Calculated properties

crystal  space group  system  functional  remark  result  lab value
Zr2VMn  R-3m  -  hybrid DFT (HSE06)  -  computed energy band gap 0.00 eV  -
ordered Mg0.25Cd0.25Zn0.5Te  Cm  -  DFT (r2SCAN)  -  ε∞ (isotropic average) 6.947; long-wavelength refractive index n∞ averaged over polarisation directions 2.636  -
FePd  I41/amd  +1% biaxial strain in the (001) plane  DFT (PBEsol)  -  density of states within about 0.2 eV of the Fermi energy 1.039 states/eV per atom; mean Fermi speed 2.855 10⁵ m/s; spin polarisation in the vicinity of the Fermi level -73.05 %; max. atomic spin moment ms 2.955 μB; E_strain 1.900 meV/atom; average of the two in-plane principal stresses (tension taken as positive) 2.139 GPa  unstrained FePd (CuAuI type, P4/mmm): ordered moment = 2.85 μB (for Fe)
Ta3NbW2C3  P3m1  -  r2SCAN+rVV10  -  mean atomic volume 13.4 A^3/atom  -
CoWN2  P63mc  -  DFT (r2SCAN)  not the ground state  magnetic moment 0.67 Bohr magnetons per atom  -
CaB2C2  Pnnm  -  MACE-MPA-0 (machine-learned potential)  -  bulk elastic modulus 123 GPa  -
KNaCdS2  I-4m2  -  DFT (PBEsol)  -  formation energy -0.89 eV/atom  -
Lu2ScBiO6  R3  -  DFT (r2SCAN)  -  computed lowest direct band-gap energy E_dir 3.450 eV  -